r2SCAN+rVV10 gives a free-standing (0001) film of 4 cation layers cut from layered hexagonal (P63/mmc) AlN (pristine surface, indexed using lattice parameters 3.3, 3.3 and 4.1 Å) (remark: not checked against measurements) a mean bond length of N bound to 4 cations (at the surface) of 1.95 Å and a mean Bader charge of N bound to 4 cations (at the surface) of -2.40 e.

ωB97M-V/C-PCM//B3LYP-D4 predicts that H₃PO₄-induced splitting of Si(CH₃)(NH₂)₂-NHSiH₃ (SiCN model cluster) at its Si–N bond under aqueous conditions (plus 3 explicit H2O, etchant conc. 1 M, proceeding associatively) (remark: this method missed its lab check) has a Gibbs energy of the third intermediate relative to the separated reactants (adduct, 25 °C) of 6.2 kJ/mol, a Gibbs energy of the fourth transition state relative to the separated reactants (2 H transfers, 25 °C) of 14.3 kJ/mol, a Gibbs energy of the fourth intermediate relative to the separated reactants (adduct, 25 °C) of -31.5 kJ/mol, a Gibbs energy of the fifth transition state relative to the separated reactants (Si-N breaks, 25 °C) of -15.9 kJ/mol and a Gibbs energy of the product complex relative to the separated reactants (25 °C) of -77.0 kJ/mol.

ωB97M-V//ωB97X-D3(BJ) gives gaseous HfCl2(NH3) (name: amminedichlorohafnium) (remark: spin-contaminated) a ground-state spin multiplicity of 1.

DFT (r2SCAN) gives the vacancy-Si pair (VGa–SiGa) in monoclinic gallia (charge -2, on the Ga site with 4 O at 1.84 to 1.87 Å, atom: Si with 6 O at 1.75 to 1.85 Å, part of the defect) a Bader charge of Si (ground state) of 3.23 e.

optB88-vdW//r2SCAN+rVV10 gives the reaction RuO4 → RuO3* + O* at a full inhibitor layer of methanethiol (bound by MeSH → CH3S* + ½ H2; 6.1 per nm²), less one molecule per cell, on bare Cu(111) (1.48 nm² cell) (remark: not checked against measurements; the inhibitors move aside, over an unknown barrier) a reaction energy (from the separated reactants to the adsorbed products) of -1.45 eV.

r2SCAN-D4//ωB97X-D3(BJ) gives the gas-phase ion-pair formation e⁻ + TMCTS → C3H13O4Si4⁺ (SMILES C[SiH]1O[SiH]O[SiH](C)O[SiH](C)O1) (rearranged) + CH3⁻ + e⁻ (parent molecule: 2,4,6,8-tetramethylcyclotetrasiloxane) (remark: not checked against measurements) a thermochemical threshold energy at 0 K of 9.55 eV.

ωB97X-D3(BJ) predicts that gaseous HfOI (name: iodooxohafnium) has a harmonic wavenumber (mode 1 of 3 in ascending order) of 133 cm-1, a harmonic wavenumber (mode 2 of 3 in ascending order) of 217 cm-1 and a harmonic wavenumber (mode 3 of 3 in ascending order) of 976 cm-1.

ωB97X-D3(BJ) gives gaseous Ru(CO)4(PF3)⁻ (doublet, anion of: tetracarbonyl(trifluorophosphine)ruthenium) a highest Hirshfeld spin population on one carbonyl ligand of 0.63 and a Hirshfeld spin population on the trifluorophosphine ligand of 0.04.